First-principles data

Compound & Space group & Theory & Remark & Isotropic aggregate V$_{S}$ [km/s] & θ$_{D}$ from the mean sound velocity [K] \\
\hline
Na$_{3}$Li$_{2}$ReO$_{6}$ & C2, no. 5 & SevenNet-0 (machine-learned potential) & - & 2.784 & 411.6 \\
YNiPt$_{4}$ & Cmmm, no. 65 & PET-OMat-S (machine-learned potential) & - & 2.135 & 275.3 \\
Ba8HfZrO12 & R-3 & SevenNet-0 (machine-learned potential) & - & 2.433 & 302.4 \\
WMoIrCo$_{2}$Cu$_{3}$ & Pm, no. 6 & PET-OMat-S (machine-learned potential) & - & 2.297 & 328.1 \\
In$_{3}$Ga$_{3}$Te$_{5}$Se & Pm, no. 6 & SevenNet-l3i5 (machine-learned potential) & - & 1.727 & 188.5 \\
Sn$_{2}$Pb$_{2}$Si$_{4}$C$_{5}$Ge$_{3}$ & Pm, no. 6 & MACE-MPA-0 (machine-learned potential) & - & 2.186 & 280.1 \\
SnSi5 & P21/m & GGA-PBEsol & - & 3.990 & 469.1 \\
YNbO$_{4}$ & P2/c, no. 13 & GGA-PBEsol & - & 3.513 & 510.7 \\
CoNiTi$_{2}$O$_{6}$ & R3, no. 146 & rigid-ion Morse (force field) & not the ground state & 3.978 & 604.1 \\
Ba$_{2}$CaPbNb$_{4}$O$_{12}$ & I4/mmm, no. 139 & GGA-PBEsol & - & 3.236 & 457.3 \\
Fe$_{4}$CoNi$_{3}$Al$_{8}$ & Pm$\bar{3}$m, no. 221 & PET-OMat-S (machine-learned potential) & - & 4.253 & 617.9 \\
Y7ScIn4N12 & I4/mmm & MACE-MPA-0+D3(BJ) (machine-learned potential) & - & 4.027 & 554.7 \\
Ca$_{4}$SiGe$_{7}$ & R3m, no. 160 & PET-OMat-S (machine-learned potential) & - & 3.097 & 351.1 \\
Y$_{4}$Hf$_{3}$ZrO$_{14}$ & R$\bar{3}$m, no. 166 & SevenNet-l3i5 (machine-learned potential) & - & 3.636 & 508.3 \\
Mg$_{4}$ZnCdO$_{6}$ & Pm, no. 6 & GGA-PBEsol & - & 4.172 & 639.8 \\
Co2NiFe & P4/mmm & PET-OMat-S (machine-learned potential) & - & 3.070 & 458.6 \\
Be2ZnCdSe3Te & Pmm2 & SevenNet-l3i5 (machine-learned potential) & - & 2.166 & 252.8 \\
Zn$_{8}$Se$_{2}$Te$_{5}$S & Pm, no. 6 & Stillinger-Weber (force field) & - & 2.377 & 268.2 \\
Cd4STe2Se & Pmm2 & Stillinger-Weber (force field) & - & 2.113 & 225.7 \\
WSO6 & R-3 & GGA-PBE & - & 4.722 & 706.2 \\
Cs3Rb2Ca2As3 & Imm2 & r²SCAN & - & 1.752 & 172.1 \\
Hf2TiNiSi4 & Pm & PET-OMat-S (machine-learned potential) & - & 2.408 & 320.7 \\
Ti$_{6}$BGaSi & P$\bar{6}$, no. 174 & PET-OMAD-S (machine-learned potential) & - & 4.139 & 559.1 \\
Cs2SnBr3Cl3 & Fmm2 & PET-OMat-S (machine-learned potential) & - & 1.061 & 105.5 \\